DFT results

Crystal & Symmetry & Method & Remark & ΔHf [eV atom⁻¹] \\
\hline
YScInN3 & Imm2, no. 44 & mBEEF & - & -1.23 \\
ZrAuIn2 & P4/mmm, no. 123 & TM & - & -0.44 \\
V2PdC & R3m, no. 160 & r2SCAN & - & -0.50 \\
Mg6SnS8 & Fm-3m, no. 225 & HSE06 & doubtful: it includes the strain energy of another functional's geometry & -1.34 \\
FeCo5 & P-62m & PET-OMat-S (machine-learned potential) & - & 0.02 \\
NbCu2Al & P63/mmc & PBEsol & - & -0.11 \\
ScRuNiGa & F-43m & PET-OMat-S (machine-learned potential) & - & -0.52 \\
RhNiCu2 & Fm-3m, no. 225 & r2SCAN & - & 0.14 \\